DFT results

Task: estimate the HSE06 result for the (Si_{As} + V_{As}) complex in gallium arsenide (GaAs) (in its lowest form at each charge) (remark: the pair may not be bound).
Answer: ε(0/-2) − E_VBM at ΔV/V = -1.5% (hydrostatic) 1.008 eV, ε(0/-2) − E_VBM at ΔV/V = +1.5% (hydrostatic) 1.123 eV, charge transition level ε(0/-2) relative to the VBM at -2% biaxial strain in the (001) plane, most favorable defect orientation 0.744 eV, (0/-2) charge transition level above the VBM at -1% strain under uniaxial stress along [110], most favorable defect orientation 0.975 eV and (0/-2) charge transition level above the VBM at +1% strain under uniaxial stress along [110], most favorable defect orientation 1.045 eV

Task: estimate the HSE06 result for the (Sc_{Hf} + Ta_{Hf}) complex in hafnium oxide (HfO2) (Pca21) (in its lowest form at each charge) (remark: the supercell may bias an open shell's anisotropy; its two charges lie on unlike sites or axes; not checked against measurements).
Answer: ε(0/-1) − E_VBM at ΔV/V = -1.5% (hydrostatic) 4.891 eV, ε(0/-1) − E_VBM at ΔV/V = +1.5% (hydrostatic) 4.787 eV, thermodynamic transition level ε(0/-1) relative to the valence band maximum under -2% biaxial strain in the (001) plane 4.891 eV, thermodynamic transition level ε(0/-1) relative to the valence band maximum under +2% biaxial strain in the (001) plane 4.787 eV, defect level E(0/-1) − Ev, uniaxially stressed along [100] to -1% strain 4.810 eV and defect level E(0/-1) − Ev, uniaxially stressed along [100] to +1% strain 4.861 eV

Task: estimate the HSE06 result for the (Sc_{Mg} + V_{O}) complex in magnesium oxide (MgO) (in its lowest form at each charge) (remark: the pair may not be bound; the supercell may bias an open shell's anisotropy; not checked against measurements).
Answer: ε(+2/+1) − E_VBM at ΔV/V = -1.5% (hydrostatic) 3.135 eV, ε(+2/+1) − E_VBM at ΔV/V = +1.5% (hydrostatic) 3.202 eV, charge transition level ε(+2/+1) relative to the VBM at -2% biaxial strain in the (001) plane, most favorable defect orientation 3.050 eV, charge transition level ε(+2/+1) relative to the VBM at +2% biaxial strain in the (001) plane, most favorable defect orientation 3.204 eV, (+2/+1) charge transition level above the VBM at -1% strain under uniaxial stress along [110], most favorable defect orientation 3.121 eV and (+2/+1) charge transition level above the VBM at +1% strain under uniaxial stress along [110], most favorable defect orientation 3.139 eV

Q: What does HSE06 give for the (Zn_{Ga} + Zr_{Ga}) complex in β-Ga2O3 (C2/m) (in its lowest form at each charge) (remark: the supercell may bias an open shell's anisotropy; its two charges lie on unlike sites or axes; not checked against measurements)?
A: The ε(+1/0) − E_VBM at ΔV/V = -1.5% (hydrostatic) is 0.615 eV, the ε(+1/0) − E_VBM at ΔV/V = +1.5% (hydrostatic) is 0.616 eV, the thermodynamic transition level ε(+1/0) relative to the valence band maximum under -2% biaxial strain in the (001) plane is 0.510 eV, the thermodynamic transition level ε(+1/0) relative to the valence band maximum under +2% biaxial strain in the (001) plane is 0.645 eV, the defect level E(+1/0) − Ev, uniaxially stressed along [100] to -1% strain is 0.582 eV and the defect level E(+1/0) − Ev, uniaxially stressed along [100] to +1% strain is 0.647 eV.

Task: estimate the HSE06 result for the (Cu_{Zn} + N_{O}) complex in zinc oxide (ZnO) (in its lowest form at each charge) (remark: not checked against measurements).
Answer: ε(0/-1) − E_VBM at ΔV/V = -1.5% (hydrostatic) 1.529 eV, ε(0/-1) − E_VBM at ΔV/V = +1.5% (hydrostatic) 1.523 eV, thermodynamic transition level ε(0/-1) relative to the valence band maximum under -2% biaxial strain in the (001) plane 1.551 eV, thermodynamic transition level ε(0/-1) relative to the valence band maximum under +2% biaxial strain in the (001) plane 1.512 eV, (0/-1) charge transition level above the VBM at -1% strain under uniaxial stress along [100], most favorable defect orientation 1.536 eV and (0/-1) charge transition level above the VBM at +1% strain under uniaxial stress along [100], most favorable defect orientation 1.530 eV

Task: estimate the HSE06 result for As on Si's site next to Sc on Si's site in 4H-SiC (P63mc) (in its lowest form at each charge) (remark: not checked against measurements).
Answer: ε(+1/0) − E_VBM at ΔV/V = -1.5% (hydrostatic) 0.255 eV, ε(+1/0) − E_VBM at ΔV/V = +1.5% (hydrostatic) 0.227 eV, thermodynamic transition level ε(+1/0) relative to the valence band maximum under -2% biaxial strain in the (001) plane 0.198 eV, thermodynamic transition level ε(+1/0) relative to the valence band maximum under +2% biaxial strain in the (001) plane 0.112 eV, (+1/0) charge transition level above the VBM at -1% strain under uniaxial stress along [100], most favorable defect orientation 0.186 eV and (+1/0) charge transition level above the VBM at +1% strain under uniaxial stress along [100], most favorable defect orientation 0.201 eV

Task: estimate the HSE06 result for the (F_{O} + Ge_{Y}) complex in C-type Y2O3 (in its lowest form at each charge) (remark: the supercell may bias an open shell's anisotropy; its two charges lie on unlike sites or axes; not checked against measurements).
Answer: ε(0/-1) − E_VBM at ΔV/V = -1.5% (hydrostatic) 4.765 eV, ε(0/-1) − E_VBM at ΔV/V = +1.5% (hydrostatic) 4.694 eV, charge transition level ε(0/-1) relative to the VBM at -2% biaxial strain in the (001) plane, most favorable defect orientation 4.732 eV, charge transition level ε(0/-1) relative to the VBM at +2% biaxial strain in the (001) plane, most favorable defect orientation 4.591 eV, (0/-1) charge transition level above the VBM at -1% strain under uniaxial stress along [110], most favorable defect orientation 4.706 eV and (0/-1) charge transition level above the VBM at +1% strain under uniaxial stress along [110], most favorable defect orientation 4.702 eV

Q: What does HSE06 give for the (N_{O} + H_{i}) complex in HfSiO4 (I41/amd) (in its lowest form at each charge) (remark: not checked against measurements)?
A: The ε(+2/0) − E_VBM at ΔV/V = -1.5% (hydrostatic) is 1.164 eV, the ε(+2/0) − E_VBM at ΔV/V = +1.5% (hydrostatic) is 1.202 eV, the thermodynamic transition level ε(+2/0) relative to the valence band maximum under -2% biaxial strain in the (001) plane is 1.210 eV, the thermodynamic transition level ε(+2/0) relative to the valence band maximum under +2% biaxial strain in the (001) plane is 1.188 eV, the (+2/0) charge transition level above the VBM at -1% strain under uniaxial stress along [100], most favorable defect orientation is 1.187 eV and the (+2/0) charge transition level above the VBM at +1% strain under uniaxial stress along [100], most favorable defect orientation is 1.181 eV.

Task: estimate the HSE06 result for the (Mg_{Zr} + Sc_{Zr}) complex in baddeleyite (ZrO2) (in its lowest form at each charge) (remark: the pair may not be bound; its two charges lie on unlike sites or axes; not checked against measurements).
Answer: ε(-1/-3) − E_VBM at ΔV/V = -1.5% (hydrostatic) 1.700 eV, ε(-1/-3) − E_VBM at ΔV/V = +1.5% (hydrostatic) 1.638 eV, thermodynamic transition level ε(-1/-3) relative to the valence band maximum under -2% biaxial strain in the (001) plane 1.818 eV, thermodynamic transition level ε(-1/-3) relative to the valence band maximum under +2% biaxial strain in the (001) plane 1.580 eV, defect level E(-1/-3) − Ev, uniaxially stressed along [100] to -1% strain 1.698 eV and defect level E(-1/-3) − Ev, uniaxially stressed along [100] to +1% strain 1.635 eV

Q: What does HSE06 give for Ag on In's site in bixbyite In2O3 (Ia-3) (in its lowest form at each charge) (remark: the supercell may bias an open shell's anisotropy; not checked against measurements)?
A: The ε(0/-1) − E_VBM at ΔV/V = -1.5% (hydrostatic) is 1.982 eV, the ε(0/-1) − E_VBM at ΔV/V = +1.5% (hydrostatic) is 1.883 eV, the charge transition level ε(0/-1) relative to the VBM at -2% biaxial strain in the (001) plane, most favorable defect orientation is 1.959 eV, the charge transition level ε(0/-1) relative to the VBM at +2% biaxial strain in the (001) plane, most favorable defect orientation is 1.855 eV, the (0/-1) charge transition level above the VBM at -1% strain under uniaxial stress along [110], most favorable defect orientation is 1.979 eV and the (0/-1) charge transition level above the VBM at +1% strain under uniaxial stress along [110], most favorable defect orientation is 1.959 eV.

Task: estimate the HSE06 result for P on In's site next to Sn on In's site in zinc-blende InP (F-43m) (in its lowest form at each charge) (remark: the pair may not be bound).
Answer: ε(+2/+1) − E_VBM at ΔV/V = -1.5% (hydrostatic) 0.645 eV, ε(+2/+1) − E_VBM at ΔV/V = +1.5% (hydrostatic) 0.679 eV, charge transition level ε(+2/+1) relative to the VBM at -2% biaxial strain in the (001) plane, most favorable defect orientation 0.580 eV, charge transition level ε(+2/+1) relative to the VBM at +2% biaxial strain in the (001) plane, most favorable defect orientation 0.570 eV, (+2/+1) charge transition level above the VBM at -1% strain under uniaxial stress along [110], most favorable defect orientation 0.605 eV and (+2/+1) charge transition level above the VBM at +1% strain under uniaxial stress along [110], most favorable defect orientation 0.640 eV

Q: What does HSE06 give for Nb on Sn's site next to Zn on Sn's site in rutile SnO2 (P42/mnm) (in its lowest form at each charge) (remark: the supercell may bias an open shell's anisotropy; not checked against measurements)?
A: The ε(0/-1) − E_VBM at ΔV/V = -1.5% (hydrostatic) is 0.880 eV, the ε(0/-1) − E_VBM at ΔV/V = +1.5% (hydrostatic) is 0.897 eV, the thermodynamic transition level ε(0/-1) relative to the valence band maximum under -2% biaxial strain in the (001) plane is 0.864 eV, the thermodynamic transition level ε(0/-1) relative to the valence band maximum under +2% biaxial strain in the (001) plane is 0.919 eV, the (0/-1) charge transition level above the VBM at -1% strain under uniaxial stress along [100], most favorable defect orientation is 0.889 eV and the (0/-1) charge transition level above the VBM at +1% strain under uniaxial stress along [100], most favorable defect orientation is 0.894 eV.

Q: What does HSE06 give for the (Zn_{Ga} + V_{N}) complex in gallium nitride (GaN) (in its lowest form at each charge) (remark: its two charges lie on unlike sites or axes; not checked against measurements)?
A: The ε(+2/0) − E_VBM at ΔV/V = -1.5% (hydrostatic) is 0.799 eV, the ε(+2/0) − E_VBM at ΔV/V = +1.5% (hydrostatic) is 1.021 eV, the thermodynamic transition level ε(+2/0) relative to the valence band maximum under -2% biaxial strain in the (001) plane is 0.601 eV, the thermodynamic transition level ε(+2/0) relative to the valence band maximum under +2% biaxial strain in the (001) plane is 1.072 eV, the (+2/0) charge transition level above the VBM at -1% strain under uniaxial stress along [100], most favorable defect orientation is 0.827 eV and the (+2/0) charge transition level above the VBM at +1% strain under uniaxial stress along [100], most favorable defect orientation is 0.935 eV.

Task: estimate the HSE06 result for the (O_{As} + V_{Al}) complex in aluminum arsenide (AlAs) (in its lowest form at each charge) (remark: not checked against measurements).
Answer: ε(-1/-2) − E_VBM at ΔV/V = -1.5% (hydrostatic) 1.048 eV, ε(-1/-2) − E_VBM at ΔV/V = +1.5% (hydrostatic) 1.069 eV, charge transition level ε(-1/-2) relative to the VBM at +2% biaxial strain in the (001) plane, most favorable defect orientation 0.998 eV, (-1/-2) charge transition level above the VBM at -1% strain under uniaxial stress along [110], most favorable defect orientation 1.030 eV and (-1/-2) charge transition level above the VBM at +1% strain under uniaxial stress along [110], most favorable defect orientation 1.043 eV

Task: estimate the HSE06 result for Y on Zr's site next to Y on Zr's site in ZrSiO4 (I41/amd) (in its lowest form at each charge) (remark: the pair may not be bound; the supercell may bias an open shell's anisotropy; not checked against measurements).
Answer: ε(-1/-2) − E_VBM at ΔV/V = -1.5% (hydrostatic) 0.765 eV, ε(-1/-2) − E_VBM at ΔV/V = +1.5% (hydrostatic) 0.755 eV, thermodynamic transition level ε(-1/-2) relative to the valence band maximum under -2% biaxial strain in the (001) plane 0.748 eV, thermodynamic transition level ε(-1/-2) relative to the valence band maximum under +2% biaxial strain in the (001) plane 0.781 eV, (-1/-2) charge transition level above the VBM at -1% strain under uniaxial stress along [100], most favorable defect orientation 0.770 eV and (-1/-2) charge transition level above the VBM at +1% strain under uniaxial stress along [100], most favorable defect orientation 0.786 eV

Q: What does HSE06 give for the (Ca_{Al} + Si_{Al}) complex in aluminum nitride (AlN) (in its lowest form at each charge) (remark: the spin is unsure; the pair may not be bound; not checked against measurements)?
A: The ε(+2/+1) − E_VBM at ΔV/V = -1.5% (hydrostatic) is 0.029 eV, the ε(+2/+1) − E_VBM at ΔV/V = +1.5% (hydrostatic) is 0.055 eV, the thermodynamic transition level ε(+2/+1) relative to the valence band maximum under -2% biaxial strain in the (001) plane is 0.215 eV, the (+2/+1) charge transition level above the VBM at -1% strain under uniaxial stress along [100], most favorable defect orientation is 0.079 eV and the (+2/+1) charge transition level above the VBM at +1% strain under uniaxial stress along [100], most favorable defect orientation is 0.010 eV.

Q: What does HSE06 give for the (Ta_{Hf} + Y_{Hf}) complex in ordered Hf0.5Zr0.5O2 (Pc) (an ordered alloy, in its lowest form at each charge) (remark: the supercell may bias an open shell's anisotropy; its two charges lie on unlike sites or axes; not checked against measurements)?
A: The ε(0/-1) − E_VBM at ΔV/V = -1.5% (hydrostatic) is 4.899 eV, the ε(0/-1) − E_VBM at ΔV/V = +1.5% (hydrostatic) is 4.830 eV, the thermodynamic transition level ε(0/-1) relative to the valence band maximum under -2% biaxial strain in the (001) plane is 4.896 eV, the thermodynamic transition level ε(0/-1) relative to the valence band maximum under +2% biaxial strain in the (001) plane is 4.856 eV, the defect level E(0/-1) − Ev, uniaxially stressed along [100] to -1% strain is 4.841 eV and the defect level E(0/-1) − Ev, uniaxially stressed along [100] to +1% strain is 4.878 eV.